Zn-Ni-Ga compound ZnNi₂Ga (space group P4/mmm) | HSE (remark: doubtful: it relaxed to a cell whose proportions differ from the given one's by over 8%) | electronic density of states near the Fermi level (within about 0.2 eV) 0.412 states/eV per atom | mean magnitude of the group velocity on the Fermi surface 6.055 10⁵ m/s
BaHBrCl (space group Pm), 2 GPa | HSE | length of lattice vector a 5.226 angstrom | b-axis length 5.276 angstrom | lattice constant c 7.442 angstrom | crystal density 4.107 g cm⁻³ | mean distance to the closest neighbouring atom 2.467 angstrom | shortest center-to-vertex distance in the Br coordination polyhedron 2.832 angstrom
beryllium zinc telluride (BeZnTe₂) (space group R3m) | HSE | computed electronic band gap 2.6 eV
Y-Zr-Sn compound YZrSn₄ (space group F-43m) | SOGGA11 | atomic volume 27 Å³/atom
ordered In₀.₅Ga₁.₅Sb (space group P-3m1) | HSE | electronic density of states near the Fermi level (within about 0.4 eV) 0.358 states/eV per atom | highest zone-center phonon frequency of the computed cell 124.7 cm-1
beryllium zinc sulfide (BeZn₄S₅) (space group I-4m2), +1.2% equibiaxial strain in (001) | HISS | lowest optical-branch frequency at the BZ center (negative for an imaginary mode) 76.48 cm-1
osmium silicide (OsSi₂) (space group P4/mmm) | r²SCAN (remark: doubtful) | mean magnitude of the group velocity on the Fermi surface 4.631 10⁵ m/s
copper scandium oxide (CuSc₂O) (space group R3m), (0001) biaxial strain, ε∥ = +3%, ε⊥ = 0 | r²SCAN (remark: without LO-TO splitting) | highest-frequency Γ mode without LO–TO splitting 315 cm-1
Pt4SeS3 (space group I-42m) | LDA | atomic volume 19 Å³/atom
Sn₂TaSe₄Te₂ (space group C2/m) | LDA | electronic density of states near the Fermi level (within about 0.2 eV) 0.431 states/eV per atom
radium strontium sulfide (RaSrS₂) (space group R-3m) | r²SCAN | static dielectric constant 12
Ga₃AlN₃As (space group P3m1), applied [1-100]–[11-20] shear of +3.6% | r²SCAN | electronic density of states near the Fermi level (within about 0.2 eV) 0.098 states/eV per atom | τ 2.644 GPa
cobalt vanadium oxide (CoV₂O₆) (space group C2/m) | PBEsol+U+SOC | computed electronic band gap 2.2 eV
tantalum titanium molybdenum phosphide (Ta₂TiMoP₄) (space group P3m1) | r2SCAN+SOC | computed electronic band gap 0.0 eV
ordered Mg₀.₅Hg₀.₅S₀.₂₅Se₀.₇₅ (space group P3m1) | HSE | lowest optical-branch frequency at the BZ center (negative for an imaginary mode) 23.06 cm-1
hafnium nitride (Hf₄N) (space group Pm-3m) | r²SCAN (remark: without LO-TO splitting) | highest-frequency Γ mode without LO–TO splitting 480 cm-1